DFT results

compound	space group	case	method	remark	result
WRh3	P63/mmc	As substituting for Rh, 1 in 18	BLYP	-	density of states within about 0.4 eV of the Fermi level 0.805 states/eV per atom
Sr-Mg-Au-Al compound Sr2MgAu3Al4	P-4m2	neutral Au vacancy (4-fold site), 30-site supercell	BEEF-vdW	-	density of states within about 0.4 eV of the Fermi level 0.508 states/eV per atom
MnGaAl	P42/mmc	neutral H interstitial, 24-atom cell	TM	-	density of states within about 0.4 eV of the Fermi level 0.468 states/eV per atom; spin polarisation near the Fermi level -6.54 %; net spin moment of the cell 12.24 μB; largest spin moment on one atom 2.063 μB
cubic niobium-three-tin	-	Sn-site Ag, 1 in every 8 substituted	r2SCAN	-	density of states within about 0.4 eV of the Fermi level 1.095 states/eV per atom
LaYSeS	R3m	neutral Y vacancy, 28-atom cell	r2SCAN	-	density of states within about 0.4 eV of the Fermi level 0.417 states/eV per atom
Cu-Al compound Cu2Al3	P-3m1	Cu-site Ta, 1 in every 18 substituted	AM05	-	density of states within about 0.4 eV of the Fermi level 0.283 states/eV per atom
Ta-Co compound Ta2Co	I4/mcm	Ta-site Ga, 1 in every 16 substituted	SOGGA	-	density of states within about 0.4 eV of the Fermi level 0.937 states/eV per atom
As3Se4	C2/m	-	r²SCAN+D3(BJ)	-	density of states within about 0.4 eV of the Fermi level 0.177 states/eV per atom
calcium gold silicide Ca4Au5Si3	Cm	neutral C interstitial defect, 36-site supercell	PBEsol	-	density of states within about 0.4 eV of the Fermi level 0.357 states/eV per atom
Pt-Cu-Al compound PtCu2Al	I-4m2	neutral Pt vacancy, 32-site supercell	PBEsol	-	density of states within about 0.4 eV of the Fermi level 0.348 states/eV per atom
Y-Al-Ir compound Y2AlIr3	R-3m	-	WC	-	density of states within about 0.4 eV of the Fermi level 0.590 states/eV per atom
MgMoFe4	F-43m	Ti substituting for Mo, 1 in 4	PBEsol	doubtful	density of states within about 0.4 eV of the Fermi level 0.924 states/eV per atom; spin polarisation near the Fermi level -4.77 %; net spin moment of the cell 22.9 μB; largest spin moment on one atom 1.662 μB
yttrium gallium nitride Y3GaN	R-3m	-	PBEsol	-	density of states within about 0.4 eV of the Fermi level 0.359 states/eV per atom
Ti4AuSbN2	P-6m2	Sn substituting for Sb, 1 in 4	LDA	-	density of states within about 0.4 eV of the Fermi level 0.726 states/eV per atom
Ru-Pt-Rh compound Ru8PtRh3	C2	dopants far apart	BLYP	-	density of states within about 0.4 eV of the Fermi level 1.063 states/eV per atom
hafnium iron telluride Hf6FeTe2	P31m	Te-site P, 1 in every 6 substituted	r2SCAN	-	density of states within about 0.4 eV of the Fermi level 0.632 states/eV per atom
Mo3PtSe4Te4	R3m	-	MVS	-	density of states within about 0.4 eV of the Fermi level 0.301 states/eV per atom
Ti-Mo-Al compound TiMo2Al8	Cm	-	rev-vdW-DF2	-	density of states within about 0.4 eV of the Fermi level 0.446 states/eV per atom
HfZr3W4Ag4	I4mm	-	PBEsol	-	density of states within about 0.4 eV of the Fermi level 0.548 states/eV per atom; shear modulus (Hill average) 61.93 GPa; Young's modulus (Hill average) 165.6 GPa; highest zone-centre vibration of the computed cell 214.8 cm⁻¹; Poisson's ratio (Hill average) 0.337; longitudinal speed of sound in a polycrystal 4.466 km/s
lithium strontium tantalum oxide Li3SrTa4O12	Im-3	Li-site Cu, 1 in every 6 substituted	HSE06	-	density of states within about 0.4 eV of the Fermi level 0.125 states/eV per atom
Ti9Ge2Te16	R3m	dopants far apart	r2SCAN	-	density of states within about 0.4 eV of the Fermi level 0.485 states/eV per atom
calcium rhodium arsenide Ca2Rh2As	P-1	As-site Bi, 1 in every 6 substituted	r2SCAN	-	density of states within about 0.4 eV of the Fermi level 0.346 states/eV per atom
Ni-Cu-Al compound NiCu3Al6	P3m1	neutral Cu vacancy (site 3 of 3), 30-site supercell	LDA	-	density of states within about 0.4 eV of the Fermi level 0.249 states/eV per atom
Ta2WN3	P-6m2	neutral N vacancy (next to 6 Ta), 24-atom cell	HSE06	-	density of states within about 0.4 eV of the Fermi level 0.289 states/eV per atom